Calculated properties

With HSE06, we obtain for Sn₆Cu₆Pb₃Sr₃Ba₆Sb₂S₃₂ (R3) a calculated least direct gap of 2.16 eV, a density of 4.51 g/cm³ and an energy above competing phases of 18 meV/atom.
With HSE06, we obtain for lanthanum(III) sulfide (Pnma) a calculated least direct gap of 1.72 eV and a calculated band gap with spin-orbit coupling of 1.68 eV. In experiments on La2S3 (phase not stated), the band gap is 2.7 eV. In experiments on La2S3 (γ, Th3P4-defect structure, I-43d), the optical gap is 2.8 eV.
With r2SCAN+U, we obtain for the (152) surface of K5CuO2(O2) (Cccm) (remark: perhaps lowered by a distortion) a surface energy of 0.33 J/m2.
With r2SCAN, we obtain for ZrTi5N6 (C2/m) a volume of 9.9 Å³/atom.
With HSE06, we obtain for IrBa₄O₆ (R3̄c) a calculated band gap of 1.56 eV.
Calculations on InF₂ (Fm3̄m) with r2SCAN+rVV10 yield a density of 5.89 g/cm³, an energy above competing phases of 268 meV/atom, a cohesive energy of 3.73 eV/atom and a states at Fermi level of 0.40 per eV per atom. When InF2 (phase not stated) is measured, the density is 6.01 g/cm³.
With PBEsol with the coupling to phonons, we obtain for ZnTi₄B₆ (Cmmm) a Sommerfeld coefficient γ of 7.11 mJ/(mol K²).
With r2SCAN+rVV10, we obtain for thallous selenide (R3̄m) a density of 8.44 g/cm³, an energy above competing phases of 19 meV/atom, a cohesive energy of 2.87 eV/atom and a states at Fermi level of 0.04 per eV per atom. Experimentally, Tl2Se (phase not stated) has a density of 9.05 g/cm³ (298 K) and a cohesive energy of 2.37 eV per atom (heats of formation).